Computed values

| crystal | space group | theory | result |
|---|---|---|---|
| Pt2Rh5Mo2 | C2/m | r2SCAN meta-GGA | average atomic basin volume of molybdenum from Bader analysis 12.6 Å³; average atomic basin volume of rhodium from Bader analysis 14.4 Å³; average atomic basin volume of platinum from Bader analysis 16.3 Å³ |
| ZnPt5Sc4 | P4/mmm | r2SCAN meta-GGA | average atomic basin volume of scandium from Bader analysis 9.9 Å³; average atomic basin volume of platinum from Bader analysis 23.8 Å³; average atomic basin volume of zinc from Bader analysis 11.2 Å³ |
| MgIn2Se4 | Fd-3m | r2SCAN+rVV10 | average atomic basin volume of magnesium from Bader analysis 7.1 Å³; average atomic basin volume of indium from Bader analysis 16.4 Å³; average atomic basin volume of selenium from Bader analysis 34.9 Å³ |
| VCrO2Br2 | Pmm2 | r2SCAN+U+rVV10 | average atomic basin volume of chromium from Bader analysis 8.7 Å³; average atomic basin volume of vanadium from Bader analysis 8.8 Å³; average atomic basin volume of oxygen from Bader analysis 12.1 Å³; average atomic basin volume of bromine from Bader analysis 32.4 Å³ |
| NaCd2AlO4 | I-42m | r2SCAN meta-GGA | average atomic basin volume of sodium from Bader analysis 8.8 Å³; average atomic basin volume of cadmium from Bader analysis 17.5 Å³; average atomic basin volume of aluminum from Bader analysis 3.6 Å³; average atomic basin volume of oxygen from Bader analysis 16.3 Å³ |
| Np3LiCs2O12 | R-3m | r2SCAN meta-GGA | average atomic basin volume of cesium from Bader analysis 39.0 Å³; average atomic basin volume of lithium from Bader analysis 3.1 Å³; average atomic basin volume of neptunium from Bader analysis 13.3 Å³; average atomic basin volume of oxygen from Bader analysis 16.0 Å³ |
| Ga16Co3Ho4 | P4/mmm | r2SCAN meta-GGA | average atomic basin volume of holmium from Bader analysis 15.7 Å³; average atomic basin volume of cobalt from Bader analysis 14.2 Å³; average atomic basin volume of gallium from Bader analysis 17.7 Å³ |
| ordered PdGa0.5Al0.5 | P21 | r2SCAN meta-GGA | average atomic basin volume of palladium from Bader analysis 19.4 Å³; average atomic basin volume of gallium from Bader analysis 12.5 Å³; average atomic basin volume of aluminum from Bader analysis 6.8 Å³ |
| RhSc2Y | Pnma | r2SCAN meta-GGA | average atomic basin volume of yttrium from Bader analysis 20.2 Å³; average atomic basin volume of scandium from Bader analysis 17.9 Å³; average atomic basin volume of rhodium from Bader analysis 37.0 Å³ |
| PtPdGe2 | Pmn21 | r2SCAN meta-GGA | average atomic basin volume of palladium from Bader analysis 16.6 Å³; average atomic basin volume of platinum from Bader analysis 19.6 Å³; average atomic basin volume of germanium from Bader analysis 14.5 Å³ |
| MoTa4Se10 | Cm | r2SCAN+rVV10 | average atomic basin volume of tantalum from Bader analysis 13.7 Å³; average atomic basin volume of molybdenum from Bader analysis 14.7 Å³; average atomic basin volume of selenium from Bader analysis 25.9 Å³ |
| Hg3PCl3 | P-3m1 | r2SCAN+rVV10 | average atomic basin volume of mercury from Bader analysis 24.4 Å³; average atomic basin volume of phosphorus from Bader analysis 20.9 Å³; average atomic basin volume of chlorine from Bader analysis 28.0 Å³ |
| monoclinic InKRb2F6 | - | r2SCAN meta-GGA | average atomic basin volume of rubidium from Bader analysis 26.9 Å³; average atomic basin volume of potassium from Bader analysis 18.6 Å³; average atomic basin volume of indium from Bader analysis 11.1 Å³; average atomic basin volume of fluorine from Bader analysis 17.4 Å³ |
| GaYbCsS3 | Cmcm | r2SCAN+rVV10 | average atomic basin volume of cesium from Bader analysis 37.3 Å³; average atomic basin volume of ytterbium from Bader analysis 15.5 Å³; average atomic basin volume of gallium from Bader analysis 13.1 Å³; average atomic basin volume of sulfur from Bader analysis 32.6 Å³ |
| Y2Pd5Ge2 | P4/mmm | r2SCAN meta-GGA | average atomic basin volume of yttrium from Bader analysis 14.6 Å³; average atomic basin volume of palladium from Bader analysis 19.1 Å³; average atomic basin volume of germanium from Bader analysis 17.4 Å³ |
| Pd4MnCa2Ge3 | P-4m2 | r2SCAN meta-GGA | average atomic basin volume of calcium from Bader analysis 13.8 Å³; average atomic basin volume of manganese from Bader analysis 14.2 Å³; average atomic basin volume of palladium from Bader analysis 22.0 Å³; average atomic basin volume of germanium from Bader analysis 19.2 Å³ |